Simulation summary

| compound | system | theory | remark | initial-state N 1s core-level binding-energy shift relative to the perfect crystal, averaged over 3 atoms 1.9 Å from the defect center [eV] | initial-state chemical shift of the nitrogen 1s binding energy for one atom 2.0 Å from the centre of the defect, referenced to the perfect lattice [eV] | initial-state chemical shift of the nitrogen 1s binding energy for one atom 3.1 Å from the centre of the defect, referenced to the perfect lattice [eV] |
|---|---|---|---|---|---|---|
| gallium(III) nitride | point defect Ir_Ga, q = +2 | DFT (r2SCAN) | such values missed their lab check | 2.17 | 2.06 | 0.91 |